CoFe (R-3m), (11-20) surface, 6.2 Å film by DFT (PBE) -> magnetization M 2.2 μB per atom
Pd2Co3 (C2/m) by DFT (PBEsol) (remark: doubtful) -> magnetization M 1.2 μB per atom
IrO8Ru2V (Pm) by r2SCAN meta-GGA -> magnetization M 0.1 μB per atom
CoSi2, film, in (111) orientation,, approximately 9 Å thick, with Fe on the outermost Si sites by DFT (PBEsol) -> magnetization M 0.7 μB per atom
Cs2TiPCl (P-6m2), (11-20) surface, 6.4 Å film by HSE06 hybrid DFT -> magnetization M 0.1 μB per atom
AlAsMn2 (P2_1) by DFT-LDA -> magnetization M 0.9 μB per atom
VPBr (P3m1), sheet, 1 layer by PBE+D3(BJ) -> magnetization M 0.3 μB per atom
Cu4GeMn2S8Si (Pm) by RPBE -> magnetization M 0.6 μB per atom
CdMnSSe (R3m), (11-20) surface, 3.8-Å-thick slab by DFT (PBEsol) (remark: not the ground state) -> magnetization M 1.2 μB per atom
Cl3V, isolated sheet by HSE06 hybrid DFT -> magnetization M 0.5 μB per atom
Ru, film, in (10-10) orientation,, approximately 12 Å thick, with Fe on the outermost Ru sites by PW91 -> magnetization M 0.5 μB per atom
B2 CoSi, (110) surface, 7.8-Å-thick slab by vdW-DF -> magnetization M 0.1 μB per atom